Calculated properties

[HSE06] ordered PbSe0.5Te0.5 (space group #10), I_{Se} center (site 2 of 2), site fraction 1/6: calculated energy of the lowest unoccupied state relative to the highest occupied state = 0.000 eV
[HSE06] manganese iodide MnI4 (space group #2), Mn_{i} (q = 0) center, 30-atom supercell (remark: doubtful: the k-mesh, or the interpolation on it, may be too coarse): calculated energy of the lowest unoccupied state relative to the highest occupied state = 0.150 eV
[PBEsol] Ag2CuAsS4 (space group #82), Zn_{Ag} center (site 1 of 2), site fraction 1/10: calculated energy of the lowest unoccupied state relative to the highest occupied state = 0.000 eV
[HSE03] magnesium silicide (space group #225), Mo_{Mg} center, site fraction 1/16 (remark: doubtful: the moment doesn't fit the electron count, so bands are partly filled on this k-mesh): calculated energy of the lowest unoccupied state relative to the highest occupied state = 0.000 eV, net μ_spin per cell = 2.74 Bohr magnetons, maximum site-projected spin moment = 1.812 Bohr magnetons
[vdW-DF2] rubidium potassium gold phosphide RbKAuP (space group #38), Si_{P} center (4-fold site), site fraction 1/8: calculated energy of the lowest unoccupied state relative to the highest occupied state = 0.127 eV
[HSE06] ordered CuIn0.5Ga0.5O2 (space group #44), Ge_{In} center, site fraction 1/4: calculated energy of the lowest unoccupied state relative to the highest occupied state = 0.000 eV
[LDA] In3GaPSb3 (space group P1), neutral In interstitial, 32-atom cell: calculated energy of the lowest unoccupied state relative to the highest occupied state = 0.000 eV
[GAM] HgZnSn2Sb4 (space group I-4), Tl substituting for Hg, 12.5% Tl: calculated energy of the lowest unoccupied state relative to the highest occupied state = 0.000 eV
[MS1] Ta2Nb4As3P3 (space group #5), As_{Nb} (q = 0) center (site 3 of 3), 36-atom supercell (remark: doubtful: the moment doesn't fit the electron count, so bands are partly filled on this k-mesh): calculated energy of the lowest unoccupied state relative to the highest occupied state = 0.000 eV
[HSE06] CuSiO3 (space group Pmma), Al substituting for Si, 25% Al (remark: not the ground state): calculated energy of the lowest unoccupied state relative to the highest occupied state = 0.000 eV, net μ_spin per cell = 3 Bohr magnetons, maximum site-projected spin moment = 0.668 Bohr magnetons
[HSE06] Rb3PoH (space group #166), I_{Po} center, site fraction 1/7: calculated energy of the lowest unoccupied state relative to the highest occupied state = 0.000 eV
[HSE06] lead zirconium oxide (space group #74), Ga_{Pb} center, site fraction 1/8: calculated energy of the lowest unoccupied state relative to the highest occupied state = 1.604 eV, net μ_spin per cell = 1 Bohr magnetons
[HSE06] copper gallium tungsten oxide CuGaW2O8 (space group #15), F_{O} center (next to 1 Cu and 2 W), site fraction 1/32: calculated energy of the lowest unoccupied state relative to the highest occupied state = 0.980 eV, net μ_spin per cell = 1 Bohr magnetons, maximum site-projected spin moment = 0.435 Bohr magnetons
[HSE06] pilsenite (Bi4Te3), Lu_{Bi} center (3-fold site), site fraction 1/16: calculated energy of the lowest unoccupied state relative to the highest occupied state = 0.128 eV
[LDA] silver indium diselenide (space group #166): calculated energy of the lowest unoccupied state relative to the highest occupied state = 0.000 eV
[RS-DDH] monoclinic indium tantalate, Ir_{Ta} center, site fraction 1/4: calculated energy of the lowest unoccupied state relative to the highest occupied state = 1.981 eV, net μ_spin per cell = 2 Bohr magnetons, maximum site-projected spin moment = 0.964 Bohr magnetons
[HSE06] hafnium palladium silicide HfPdSi (space group #62), Si_{Pd} (q = 0) center, 24-atom supercell: calculated energy of the lowest unoccupied state relative to the highest occupied state = 0.000 eV
[r2SCAN0] Sc5CuS8 (space group F-43m), neutral S vacancy (next to 4 Sc), 28-atom cell: calculated energy of the lowest unoccupied state relative to the highest occupied state = 1.625 eV, net μ_spin per cell = 0.000 Bohr magnetons, maximum site-projected spin moment = 0.000 Bohr magnetons
[HSE06] Chevrel-phase Mo3S4, C_{S} center (4-fold site), site fraction 1/16 (remark: doubtful: the cell isn't fully relaxed): calculated energy of the lowest unoccupied state relative to the highest occupied state = 0.157 eV
[optB88-vdW] TaNb5As2P4 (space group P1), Ti substituting for Ta, 1 in 4: calculated energy of the lowest unoccupied state relative to the highest occupied state = 0.000 eV
[HISS] Rb2PdF2Cl2 (space group #65): calculated energy of the lowest unoccupied state relative to the highest occupied state = 4.253 eV
[HISS+SOC] tungsten rhenium sulfide WReS4, two-dimensional crystal: calculated energy of the lowest unoccupied state relative to the highest occupied state = 0.750 eV
[HSE06] strontium copper fluoride SrCuF4 (space group #140): calculated energy of the lowest unoccupied state relative to the highest occupied state = 5.275 eV, maximum site-projected spin moment = 0.824 Bohr magnetons
[PBEsol] magnesium tetraboride (space group No. 62), copper replacing boron (6-fold site), 1 in 32: calculated energy of the lowest unoccupied state relative to the highest occupied state = 0.000 eV
[PBE0] potassium barium vanadium fluoride KBaVF6 (space group #156): calculated energy of the lowest unoccupied state relative to the highest occupied state = 4.450 eV, maximum site-projected spin moment = 1.647 Bohr magnetons
[RS-DDH] barium tungstate (space group #15), Pd_{W} center, site fraction 1/4: calculated energy of the lowest unoccupied state relative to the highest occupied state = 3.727 eV
[evGW0@r2SCAN] ZrSi3O8 (space group #65), V_{O} (q = 0) center (next to 3 Si), 24-atom supercell: calculated energy of the lowest unoccupied state relative to the highest occupied state = 3.161 eV
[HSE06] vanadium niobium tungsten oxide VNbW2O10 (space group #99), Vac_{O} (q = 0) center (next to 1 Nb), 28-atom supercell: calculated energy of the lowest unoccupied state relative to the highest occupied state = 0.000 eV, maximum site-projected spin moment = 1.107 Bohr magnetons
[HSE06] Sr2HgPBi (space group P21/m): calculated energy of the lowest unoccupied state relative to the highest occupied state = 0.192 eV
[Hartree-Fock] lanthanum zinc vanadium oxide La2ZnVO6 (space group #148), In_{Zn} center, site fraction 1/4: calculated energy of the lowest unoccupied state relative to the highest occupied state = 0.000 eV
[HSE06] In7P6Sb (space group #160), P_{i} (q = 0) center, 42-atom supercell: calculated energy of the lowest unoccupied state relative to the highest occupied state = 0.000 eV
[OFR2] wurtzite-derived magnesium germanium nitride, vanadium-on-germanium substitution, site fraction 1/8: calculated energy of the lowest unoccupied state relative to the highest occupied state = 0.604 eV